Simulation summary

Task: estimate the DFT-LDA result for Ca<sub>3</sub>PbCu<sub>4</sub>As<sub>4</sub>F<sub>4</sub> (space group I4mm) (remark: doubtful: it includes the strain energy of another functional's geometry).
Answer: mixing enthalpy with respect to P4/nmm CaCuAsF and P4/nmm PbCuAsF -3.950 meV atom⁻¹